DFT results

crystal, space group, method, remark, result
Y₄CO₃, "P2/c, #13", r2SCAN, 37% if the elements aren't told apart, surface area fraction of the dominant form on the equilibrium crystal shape 20 %
Ni₇PdSi₈, "P1̄, #2", r2SCAN, 20% if the elements aren't told apart, surface area fraction of the dominant form on the equilibrium crystal shape 10.8 %
Mn₃CoSi₄, "R3, #146", PBEsol, 39% if the elements aren't told apart, surface area fraction of the dominant form on the equilibrium crystal shape 25 %
MgHg₂Te₃, "Cc, #9", r2SCAN+rVV10, -, surface area fraction of the dominant form on the equilibrium crystal shape 33 %
Zr₈CO₃, "C2/m, #12", r2SCAN, 48% if the elements aren't told apart, surface area fraction of the dominant form on the equilibrium crystal shape 33.7 %
PbY₄Te₃, "I4/mmm, #139", r2SCAN+rVV10, 93% if the elements aren't told apart, surface area fraction of the dominant form on the equilibrium crystal shape 61 %
Ti₈Si, "I4/mmm, #139", r2SCAN, 43% if the elements aren't told apart, surface area fraction of the dominant form on the equilibrium crystal shape 30 %
Fe₆CoAl, "P4/mmm, #123", r2SCAN, 38% if the elements aren't told apart, surface area fraction of the dominant form on the equilibrium crystal shape 22 %
PbY5Te4, I4/m, r2SCAN+rVV10, 95% if the elements aren't told apart, surface area fraction of the dominant form on the equilibrium crystal shape 61 %
Y₄HfN₅, "Immm, #71", r2SCAN, 100% if the elements aren't told apart, surface area fraction of the dominant form on the equilibrium crystal shape 66 %
Mg₂V₄O₉, "C2/c, #15", r2SCAN, 32% if the elements aren't told apart, surface area fraction of the dominant form on the equilibrium crystal shape 22 %
TiNb₄In, "Cm, #8", r2SCAN, 31% if the elements aren't told apart, surface area fraction of the dominant form on the equilibrium crystal shape 20 %
CuHgInTe₃, "Cm, #8", r2SCAN+rVV10, 47% if the elements aren't told apart, surface area fraction of the dominant form on the equilibrium crystal shape 26 %
Sc4Sb3Se, Cmmm, r2SCAN+rVV10, 100% if the elements aren't told apart, surface area fraction of the dominant form on the equilibrium crystal shape 68 %
YNi3ZnAl, P2/m, r2SCAN, 27% if the elements aren't told apart, surface area fraction of the dominant form on the equilibrium crystal shape 16 %
CdIn₄Sb₄S, "Cm, #8", r2SCAN+rVV10, -, surface area fraction of the dominant form on the equilibrium crystal shape 34 %
V₁₂MnGe₃, "Pmmm, #47", r2SCAN, 47% if the elements aren't told apart, surface area fraction of the dominant form on the equilibrium crystal shape 19 %
Nb₅Mo, "C2/m, #12", r2SCAN+rVV10, 67% if the elements aren't told apart, surface area fraction of the dominant form on the equilibrium crystal shape 24.6 %
Au₃Sn₄, "R3̄m, #166", r2SCAN+rVV10, 35% if the elements aren't told apart, surface area fraction of the dominant form on the equilibrium crystal shape 22 %
Zn₂TeS, "Cm, #8", r2SCAN+rVV10, -, surface area fraction of the dominant form on the equilibrium crystal shape 34 %; sphericity of the Wulff shape 0.90
La₄SnTe₃, "I4/mmm, #139", r2SCAN+rVV10, 91% if the elements aren't told apart, surface area fraction of the dominant form on the equilibrium crystal shape 59 %
Mo3Rh4, P21/m, r2SCAN, 35% if the elements aren't told apart, surface area fraction of the dominant form on the equilibrium crystal shape 16.4 %
In2BiSb, I-42d, r2SCAN+rVV10, 81% if the elements aren't told apart, surface area fraction of the dominant form on the equilibrium crystal shape 53 %
Ti₅VC₆, "C2/m, #12", LDA, 100% if the elements aren't told apart, surface area fraction of the dominant form on the equilibrium crystal shape 67 %
Sc6Sb5Te, C2/m, r2SCAN, 100% if the elements aren't told apart, surface area fraction of the dominant form on the equilibrium crystal shape 67 %
Ca₃Mn₂O₇, "Cmc2₁, #36", r2SCAN, -, surface area fraction of the dominant form on the equilibrium crystal shape 39 %; area-weighted mean surface energy from the Wulff construction 1.161 J/m²
Dy₃AsSe₂, "Immm, #71", r2SCAN+rVV10, 90% if the elements aren't told apart, surface area fraction of the dominant form on the equilibrium crystal shape 56 %
CaNdTe₂, "P4/mmm, #123", r2SCAN+rVV10, 99% if the elements aren't told apart, surface area fraction of the dominant form on the equilibrium crystal shape 67 %
Sc₂HfN₃, "C2/m, #12", r2SCAN, 100% if the elements aren't told apart, surface area fraction of the dominant form on the equilibrium crystal shape 67 %
Hf2CuP, P21/m, r2SCAN, 61% if the elements aren't told apart, surface area fraction of the dominant form on the equilibrium crystal shape 31 %
Cr3MnGa2, P4/mmm, r2SCAN, 54% if the elements aren't told apart, surface area fraction of the dominant form on the equilibrium crystal shape 27 %
Sc₄Sb₃Te, "Cmmm, #65", r2SCAN+rVV10, 100% if the elements aren't told apart, surface area fraction of the dominant form on the equilibrium crystal shape 68 %